orthorhombic C<sub>7</sub>H<sub>9</sub>N (Fdd2), at a pressure of 2 GPa by HSE06+BSE → binding energy of the lowest zero-momentum exciton 2.350 eV, energy of the first bright exciton 4.098 eV, BSE refractive index at 589 nm 1.832